Calculated properties

KBMo₂O₈ in P3̄m1, under 1.5 GPa; HSE06@PBE; calculated E_g (direct): 5.208 eV
Sn3SiGe2 in Imm2, +1% biaxial strain in the (001) plane; GFN1-xTB (tight binding); V/N: 28.3 Å3/atom
LaLuTa₂O₈ in C2; PBE; mean bond length between the Lu site and its 8 nearest neighbours: 2.367 Å
TaMoSeTe₃, nanosheet, in-plane uniaxial ε = +2%, ⊥ shortest lattice translation; r2SCAN; in-plane strain perpendicular to the loading direction: -0.289 %
rh-In₂O₃; PBE (remark: doubtful); hole conductivity effective mass (directional harmonic mean): 1.672 m0
Sn2HfTiO6 in Fm-3m; PBEsol; crystallographic density D_x: 7.236 g/cc; mean distance to the closest neighbouring atom: 2.134 Å; lattice parameter along the a axis: 8.010 Å; mean bond length between the Sn site and its 12 nearest neighbours: 2.832 Å
Ni₈GeSi₃ in Imm2, under 2 GPa; rev-vdW-DF2; calculated band gap: 0.00 eV
LuYAl₂O₆ in P4/mmm, under 4.5 GPa; LAK; V/N: 9.8 Å3/atom